Calculated properties

Q: What does r²SCAN+rVV10 give for the reaction O-Ni(acac)* + N2H4 → O-Ni(NHNH2)* + Hacac (co-reactant's ligand exchange; following O-H* + Ni(acac)2 → O-Ni(acac)* + Hacac; the grafted Ni is bonded to one O and one OH of the surface) on α-cristobalite SiO2(101) surface with a single-silanol density of 4.9 nm⁻² (1.63 nm² cell)?
A: The zero-point vibrational energy (ZPVE) correction to the barrier height, measured from the adsorbed state is -0.20 eV, the ZPE correction to the apparent activation barrier, measured from the separated reactants is -0.04 eV, the ZPE correction to the adsorption energy of the unreacted adsorbed state is 0.16 eV and the change in the reaction energy on including ZPE, for separated reactants going to separated products is 0.04 eV.

Q: What does r²SCAN+rVV10 give for the reaction SiCl3* → SiCl2* + Cl* (decomposition of an adsorbed fragment; the group's Cl moves to a surface Ge atom that is two bonds from its site, and its Si atom bonds to a surface Ge atom that is two bonds from its site) at the two atoms of one dimer (Ge-SiCl3 and Ge-Cl) on otherwise clean Ge(001)-2×1 (2.56 nm² cell) (remark: the saddle may be that of another motion)?
A: The zero-point energy difference between transition state and initial state is -0.02 eV.

Task: estimate the r²SCAN+rVV10 result for the reaction H* + H* → H2(g) (recombinative desorption) at two bonded surface atoms (Ga-H and N-H) on otherwise bare GaN(10-10) with its in-plane lattice constants changed by −1.5% (1.28 nm² cell).
Answer: zero-point energy difference between transition state and initial state -0.16 eV and zero-point vibrational contribution to the energy of reaction to the separated products -0.24 eV

Q: What does r²SCAN+rVV10 give for the reaction O-H* + PCl3 → O-PCl2* + HCl (first ligand exchange) on hydroxylated m-HfO2(-111) (2.3 terminal OH nm⁻², 2.3 bridging OH nm⁻²) (1.31 nm² cell) (remark: the saddle covers only part of the step)?
A: The ΔZPE (adsorbed reactants → transition state) is 0.01 eV and the ZPE(TS) − ZPE(separated reactants) is 0.03 eV.

Q: What does r²SCAN+rVV10 give for the etch step (*Si)2SiBr2 + Br(g) → (*Si)SiBr3 + *Si• (Br• breaking the Si-Si back bond; once the site has reacted with 1 HBr) on Si(100)-(2×1), with one H on each dimer atom (1.18 nm² cell) (remark: a structure isn't fully relaxed; its electronic state is in doubt)?
A: The ΔE_ZPE for the forward barrier, taken from the beginning of the path is 0.00 eV.

Q: What does r²SCAN+rVV10 give for the etch step CH2F2(g) → CH2F (on 1 Al and 1 O) + F (on 1 Al) (CH2F2 breaking its C-F bond) on clean amorphous Al2O3 surface (1.11 nm² cell) (remark: one patch of a glass that a learned potential made)?
A: The ZPE correction to E_a (adsorbed state → TS) is -0.07 eV, the change in zero-point energy from the separated reactants to the transition state is -0.03 eV, the zero-point energy correction to the adsorption energy prior to reaction is 0.04 eV and the zero-point vibrational energy (ZPVE) contribution to the reaction energy from isolated reactants to product is 0.05 eV.

Q: What does r²SCAN+rVV10 give for the reaction CoCp(CO)2 → Co(C5H5)(CO)* + CO* (dissociative adsorption) on clean Cu(111) (0.88 nm² cell) (remark: a structure isn't fully relaxed)?
A: The zero-point vibrational energy (ZPVE) correction to the barrier height, measured from the adsorbed state is -0.02 eV, the ZPE correction to the apparent activation barrier, measured from the separated reactants is -0.06 eV, the ZPE correction to the adsorption energy of the unreacted adsorbed state is -0.04 eV and the zero-point correction to ΔE_rxn, from the separated reactants to the product is -0.07 eV.

Task: estimate the r²SCAN+rVV10 result for the reaction GeH4(g) + H* → GeH3* + H2(g) (exchange with a surface group; the molecule's H atom bonds to the surface group's H atom, and the rest of the molecule stays on the surface) at a surface N adatom on H-terminated InN(0001)-(2×2) with N adatoms (1.30 nm² cell).
Answer: zero-point vibrational energy (ZPVE) correction to the barrier height, measured from the adsorbed state -0.02 eV, ZPE correction to the apparent activation barrier, measured from the separated reactants 0.00 eV, ZPE correction to the adsorption energy of the unreacted adsorbed state 0.02 eV and change in the reaction energy on including ZPE, for separated reactants going to separated products -0.17 eV

Q: What does r²SCAN+rVV10 give for the reaction Al-N-H* + TiCl4 → Al-N-TiCl3* + HCl (next cycle's ligand exchange; following N-H* + AlMe3 → N-AlMe2* + CH4 and then N-AlMe2* + NH3 → N-AlMe(NH2)* + CH4 and then N-AlMe(NH2)* + NH3 → N-Al(NH2)2* + CH4; the grafted Al is bonded to one N and two NH2 of the surface) on β-Si3N4(0001) terminated with 6.0 NH2 and 6.0 NH groups per nm² (1.50 nm² cell)?
A: The ΔZPE (adsorbed reactants → transition state) is -0.01 eV, the ZPE(TS) − ZPE(separated reactants) is 0.05 eV, the ZPE correction to the pre-reaction adsorption energy is 0.06 eV and the reaction zero-point energy change ΔZPE (infinitely separated reactants to infinitely separated products) is -0.14 eV.

Q: What does r²SCAN+rVV10 give for the etch step (*Ge)2(*SiH)Ge• + CH3F(g) → (*Ge)2(*SiH)GeF + CH3(g) (the dangling bond taking F from CH3F) on Si0.5Ge0.5(100)-(2×1), with one H on each dimer atom (1.22 nm² cell) (remark: one random arrangement of the alloy)?
A: The ZPE correction to E_a (adsorbed state → TS) is -0.11 eV, the change in zero-point energy from the separated reactants to the transition state is -0.09 eV, the zero-point energy correction to the adsorption energy prior to reaction is 0.02 eV and the ZPVE term in ΔE_r (sep. reactants → sep. products) is -0.20 eV.

Q: What does r²SCAN+rVV10 give for the reaction ZrCl4 → ZrCl3* + Cl* (dissociative adsorption) on anatase TiO2(101) without adsorbates (1.16 nm² cell)?
A: The ΔZPE (adsorbed reactants → transition state) is -0.03 eV, the ZPE(TS) − ZPE(separated reactants) is 0.01 eV, the ZPE correction to the pre-reaction adsorption energy is 0.05 eV and the zero-point-energy change from the separated reactants to the product is 0.02 eV.

Q: What does r²SCAN+rVV10 give for the etch step *TiBr + *Br → TiBr2(g) (the Ti is an adatom, and takes Br from the terrace) on Br-covered Ti(0001) (0.8 Br atoms per nm² on the terrace) (1.19 nm² cell) (remark: other bonds change too; r2SCAN+rVV10's magnetism here may be an artefact)?
A: The ΔZPE‡ is -0.01 eV.

Task: estimate the r²SCAN+rVV10 result for the reaction Ti(NMe2)3* → Ti(NMe2)2* + NMe2* (further dissociation; following Ti(NMe2)4 → Ti(NMe2)3* + NMe2*; the grafted Ti is bonded to four Mo of the surface) on clean Mo(110) (1.12 nm² cell).
Answer: zero-point energy difference between transition state and initial state -0.04 eV and ZPE(final state) − ZPE(initial state) -0.02 eV

Task: estimate the r²SCAN+rVV10 result for the ligand transfer F* + WCl6 → Cl* + WFCl5, which hands Cl to a top Zn atom (originally bonded to 4 F and 1 O) on fluorinated w-ZnO(10-10) (11.9 F/nm²) (1.34 nm² cell) (remark: the surface is metastable, as it has a lower form).
Answer: ΔZPE of activation from the adsorbed state 0.00 eV, zero-point vibrational energy correction to the TS energy, with separated reactants as the zero of energy 0.01 eV, ZPE correction to the adsorption energy before reaction 0.02 eV and zero-point correction to ΔE_r, non-interacting reactants to non-interacting products 0.00 eV

Task: estimate the r²SCAN+rVV10 result for the ligand transfer F* + SiCl4 → Cl* + SiFCl3, which hands Cl to the added Ga atom (originally bonded to 6 F) on GaF3(01-12) with one added GaF3 unit (2.01 nm² cell).
Answer: ΔZPE of activation from the adsorbed state -0.02 eV, zero-point vibrational energy correction to the TS energy, with separated reactants as the zero of energy 0.01 eV and ZPE correction to the adsorption energy before reaction 0.02 eV

Task: estimate the r²SCAN+rVV10 result for the reaction In(CH3)2* → InCH3* + CH3* (decomposition of an adsorbed fragment; the group's CH3 moves to a surface Ga atom that is three or more bonds from its site, and its In atom bonds to a surface As atom that is two bonds from its site) at two bonded surface atoms (Ga-CH3 and As-In(CH3)2) on otherwise adsorbate-free GaAs(110) surface (1.35 nm² cell) (remark: the saddle covers only part of the step; the surface rearranged as it relaxed).
Answer: ZPVE correction to the barrier height, referenced to the path's starting point -0.01 eV

Q: What does r²SCAN+rVV10 give for the reaction Si-H* + WF6 → Si-WF5* + HF (ligand exchange on a hydrogen-ended surface) on 4H-SiC(0001) with a monolayer of H bonded atop the surface Si atoms, one per Si (0.98 nm² cell) (remark: on the hexagonally stacked one of this polytype's two terraces)?
A: The ΔZPE (adsorbed reactants → transition state) is -0.03 eV, the ZPE(TS) − ZPE(separated reactants) is -0.02 eV, the ZPE correction to the pre-reaction adsorption energy is 0.01 eV and the reaction zero-point energy change ΔZPE (infinitely separated reactants to infinitely separated products) is -0.03 eV.

Task: estimate the r²SCAN+rVV10 result for the ligand transfer F* + CCl4 → Cl* + CFCl3, which hands Cl to a top Sc atom (originally bonded to 5 F) on 5-fold site on the ScF3(100) surface (1.62 nm² cell) (remark: the saddle may be that of another motion).
Answer: ΔZPE of activation from the adsorbed state 0.00 eV and zero-point vibrational energy correction to the TS energy, with separated reactants as the zero of energy 0.02 eV

Task: estimate the r²SCAN+rVV10 result for the reaction Si2H6(g) + H* → SiH3* + SiH4(g) (exchange with a surface group; the molecule's Si atom bonds to the surface group's H atom, and the rest of the molecule stays on the surface) at a surface P atom on H-covered GaP(001)-2×2 (one H on each dimer, 1.18 nm² cell).
Answer: ΔZPE (adsorbed reactants → transition state) -0.11 eV, ZPE(TS) − ZPE(separated reactants) -0.08 eV, ZPE correction to the pre-reaction adsorption energy 0.03 eV and reaction zero-point energy change ΔZPE (infinitely separated reactants to infinitely separated products) -0.03 eV

Q: What does r²SCAN+rVV10 give for the reaction C2H5* → H* + C2H4(g) (β-hydride elimination; the group's β H atom goes to a surface As atom that is bonded to its site) at two atoms of one trimer (As-C2H5 and bare As) on otherwise clean InAs(111)B-2×2 (1.92 nm² cell) (remark: other bonds change too; the saddle covers only part of the step; the surface rearranged as it relaxed)?
A: The ZPVE correction to the barrier height, referenced to the path's starting point is -0.23 eV.

Task: estimate the r²SCAN+rVV10 result for the etch step *RuF2 + *F → RuF3(g) (the Ru is an adatom, and takes F from the terrace) on RuAl(110) with 4.0 F per nm² on its terrace (1.00 nm² cell) (remark: r2SCAN+rVV10's magnetism here may be an artefact).
Answer: ΔZPE‡ -0.02 eV

Q: What does r²SCAN+rVV10 give for the reaction TiCl4 → TiCl3* + Cl* (dissociative adsorption) on monolayer MoS2, with one top S in 16 missing (1.40 nm² cell) (remark: the saddle may be that of another motion)?
A: The zero-point vibrational energy (ZPVE) correction to the barrier height, measured from the adsorbed state is 0.00 eV and the ZPE correction to the apparent activation barrier, measured from the separated reactants is 0.02 eV.

Q: What does r²SCAN+rVV10 give for the ligand transfer F* + AlCl(CH3)2 → Cl* + AlF(CH3)2, which hands Cl to a top La atom (originally bonded to 9 F; already with 2 Cl in place of as many F) on LaF3(0001) (1.33 nm² cell) (remark: the saddle may be that of another motion)?
A: The ΔZPE of activation from the adsorbed state is 0.00 eV and the zero-point vibrational energy correction to the TS energy, with separated reactants as the zero of energy is 0.06 eV.

Q: What does r²SCAN+rVV10 give for the etch step CH3F(g) → CH3 (on 1 Sb) + F (on 1 Ga) (CH3F breaking its C-F bond) on bare GaSb(110) (1.58 nm² cell)?
A: The ZPE correction to E_a (adsorbed state → TS) is -0.05 eV, the change in zero-point energy from the separated reactants to the transition state is -0.02 eV, the zero-point energy correction to the adsorption energy prior to reaction is 0.03 eV and the zero-point vibrational energy (ZPVE) contribution to the reaction energy from isolated reactants to product is -0.03 eV.